When substitutional Pb on the Al site in ordered YIn$_{0.5}$Al$_{0.5}$N$_{2}$ (Pm) (1 in 4) is calculated with MACE-MPA-0 (machine-learned potential), the ΔE$_{sub}$ is 2.9 eV.
We ran SOGGA on substitutional Pb on the Ti site in TiZr$_{4}$Hf$_{2}$Sc (P4/mmm) (1 in 4) (remark: doubtful: it includes the strain energy of another functional's geometry) and found that its ΔE$_{sub}$ is -0.9 eV.